Calculated properties

## tetragonal Mg2CdZnSe4 (P-4m2, tetragonal)
MACE-MPA-0 (machine-learned potential) results
lowest q = 0 optical phonon frequency ν_opt (minus sign if imaginary): 42.11 cm-1

## rhombohedral BaSrNBr (R3m, rhombohedral)
PET-OMAD-S (machine-learned potential) results
remark: without LO-TO splitting
top zone-centre optical mode: 355 cm-1

## Li6SbAs (P-3m1), 2 + 2 superlattice
PBEsol results
electron effective mass: 0.28 m₀

## orthorhombic Pt2CuGa (Fmmm, orthorhombic)
r2SCAN results
cell length a: 5.660 Å
lattice parameter b: 5.662 Å
c-axis lattice parameter: 6.953 Å
mass per unit volume: 15.60 g/cm³
nearest-neighbor distance averaged over all atoms: 2.651 Å
mean nearest-neighbour (NN) distance of copper for a coordination number of 12: 2.711 Å

## tetragonal NiPdIn4 (P4/mmm, tetragonal)
r2SCAN results
mass per unit volume: 8.366 g/cm³
nearest-neighbor distance averaged over all atoms: 2.695 Å
mean nearest-neighbour (NN) distance of palladium for a coordination number of 8: 2.759 Å
mean nearest-neighbour (NN) distance of nickel for a coordination number of 8: 2.682 Å

## cubic NbW (Fd-3m, cubic)
LDA (VWN) results
density of states within about 0.2 eV of the Fermi energy: 0.632 states/eV per atom
average Fermi velocity: 7.570 10⁵ m/s

## Mg4ZnS3Se2 (R3m), +1% biaxial strain in the (0001) plane
r2SCAN results
remark: without LO-TO splitting
top zone-centre optical mode: 397 cm-1

## orthorhombic La4AsTe3 (Cmmm, orthorhombic)
LDA results
volume: 31.0 Å³/atom

## monoclinic Cd3HgSe3Te (Cm, monoclinic)
PBEsol results
ΔEf: -0.43 eV atom⁻¹

## monoclinic Ba4Pd3PtTe4 (C2, monoclinic)
PBEsol results
mass per unit volume: 7.709 g/cm³
nearest-neighbor distance averaged over all atoms: 2.937 Å
cell length a: 6.496 Å
lattice parameter b: 16.07 Å
c-axis lattice parameter: 6.496 Å
β (conventional cell): 90.06 °

## cubic TaAuCuZn (F-43m, cubic)
PBEsol results
density of states within about 0.2 eV of the Fermi energy: 0.449 states/eV per atom
average Fermi velocity: 4.661 10⁵ m/s
modulus of rigidity (Hill average): 21.77 GPa
E_Hill: 62.80 GPa
single-crystal elastic constant C11: 183.0 GPa
single-crystal elastic constant C12: 180.0 GPa

## monoclinic Sn4PbGeS2Te4 (Cm, monoclinic)
SOGGA results
calculated energy band gap: 0.17 eV